r²SCAN+rVV10 predicts that a CuPN2(110)/hexagonal MoS2(0001) junction has a work per unit area to separate the interface into two free surfaces of 0.471 J m-2, a shortest nearest-neighbor distance across the interface of 2.22 Å and an interface dipole Δ of 0.420 eV.

r²SCAN+rVV10 predicts that P4/mmm MnPd(101) on P63/mmc Ru(10-11), fit 2 has a work per unit area to separate the interface into two free surfaces of 4.20 J m-2, a shortest nearest-neighbor distance across the interface of 2.49 Å and a junction contact potential of -0.288 eV.

r²SCAN+rVV10 predicts that Pm-3m LiTl(100) on Fm-3m ZrN(100) has a work per unit area to separate the interface into two free surfaces of 1.25 J m-2, a shortest nearest-neighbor distance across the interface of 2.84 Å and a junction contact potential of 1.67 eV.

r²SCAN+rVV10 predicts that an Ag2F(10-10)/CaZrO3(010) junction (remark: this method failed a lab check: work of separation) has a work per unit area to separate the interface into two free surfaces of 1.71 J m-2.

r²SCAN+rVV10 predicts that an Al(100)/Mo3B2(100) junction has a work per unit area to separate the interface into two free surfaces of 3.91 J m-2, a shortest nearest-neighbor distance across the interface of 2.19 Å and a junction contact potential of -0.336 eV.

r²SCAN+rVV10 predicts that a RbN3(112)/GaAs(100) junction has a work per unit area to separate the interface into two free surfaces of 0.523 J m-2, a shortest nearest-neighbor distance across the interface of 2.16 Å and an interface dipole Δ of -2.00 eV.

r²SCAN+rVV10 predicts that a SrRuO3(010)/CuBSe2(101) junction (remark: this method failed a lab check: work of separation) has a work per unit area to separate the interface into two free surfaces of 1.31 J m-2.

r²SCAN+rVV10 predicts that a Sb2Te2Se(0001)/PrN(100) junction has a work per unit area to separate the interface into two free surfaces of 0.546 J m-2, a shortest nearest-neighbor distance across the interface of 3.02 Å and an interface dipole Δ of 1.01 eV.

r²SCAN+rVV10 gives a PtSn2(111)/Au(111) junction a work per unit area to separate the interface into two free surfaces of 1.62 J m-2, a shortest nearest-neighbor distance across the interface of 2.67 Å and a junction contact potential of -0.953 eV.

r²SCAN+rVV10 predicts that Im-3m Na(110) on R-3m SrSn2As2(0001) has a work per unit area to separate the interface into two free surfaces of 0.494 J m-2, a shortest nearest-neighbor distance across the interface of 3.15 Å and a junction contact potential of -0.875 eV.

r²SCAN+rVV10 gives a MnS(100)/AgAlTe2(110) junction a work per unit area to separate the interface into two free surfaces of 0.302 J m-2, a shortest nearest-neighbor distance across the interface of 2.34 Å and an interface dipole Δ of -0.527 eV.

r²SCAN+rVV10 gives a TiAl3(101)/YNbO4(010) junction (remark: this method failed a lab check: work of separation) a work per unit area to separate the interface into two free surfaces of 1.75 J m-2.